{"formula": "chemisorbed O on 1 ML Re/W(110)", "xc": "HSE06 (VASP)", "adsorption energy ΔE_O at θ = 1/4 ML [eV]": -3.39, "work function shift at 1/4 ML coverage [eV]": 0.33}
{"formula": "O/Al(111) (ε = -4%)", "xc": "the mean of r2SCAN and BEEF-vdW", "adsorption energy ΔE_O at θ = 1/4 ML [eV]": -4.41, "ΔE_ads(O, 1/4 → 1/2 ML) [eV]": -4.41, "ΔE_ads(O, 1/2 → 1 ML) [eV]": -4.70, "work function shift at 1/4 ML coverage [eV]": 0.13, "frequency of the oxygen vibration normal to the surface at 1/4 ML coverage [1/cm]": 433, "E(swapped) − E(unswapped) for the top two layers under oxygen [eV atom⁻¹]": 0.00}